tetragonal Co2EuP2 in I4/mmm, no. 139; r2SCAN; ε_2^inter(0.5 eV): 44; ε_2^inter(0.75 eV): 35; ε_2^inter(1 eV): 26; ε_2^inter(1.25 eV): 24; ε_2^inter(1.5 eV): 17; ε_2^inter(2 eV): 12
tetragonal GeIn4PoSb2 in I-42m, no. 121; r2SCAN+rVV10; mean Bader basin volume V_Bader of In: 27.8 Å³; mean Bader basin volume V_Bader of Ge: 30.9 Å³; mean Bader basin volume V_Bader of Sb: 41.8 Å³; mean Bader basin volume V_Bader of Po: 47.6 Å³
monoclinic Cu2Pd8Sc in C2/m, no. 12; r2SCAN; principal EFG component V_zz at the Sc site: -0.18 ×10²¹ V/m²; EFG asymmetry parameter η at the Sc site: 0.14; size of the Sc NMR quadrupolar coupling C_Q: 0.971 MHz; highest nuclear quadrupole resonance frequency of scandium: 0.208 MHz; principal EFG component V_zz at the Cu site: 0.60 ×10²¹ V/m²; EFG asymmetry parameter η at the Cu site: 0.65
tetragonal Cs4S4Ti in P42/nmc, no. 137; r2SCAN+rVV10; cell volume per atom: 36.5 Å³/atom